We ran r2SCAN on a (311)-oriented surface of BiGaO₄ in Cmmm and found that its ionization potential is 6.00 eV.

When Fe₅Ga₂B₂ in Cmce is calculated with r2SCAN, the atomic volume is 10.8 Å³/atom.